Task: estimate the r²SCAN+rVV10 result for monoclinic Na2Pb3PuS6 in C2/m.
Answer: electron mass (at 14° from [101]) 6.4 m_e, electron mass (along b) 16 m_e and electron mass (at 14° from [10−1]) 30 m_e

Task: estimate the r2SCAN result for orthorhombic V12Al3Sn in Pmmm.
Answer: volume 14.3 Å³/atom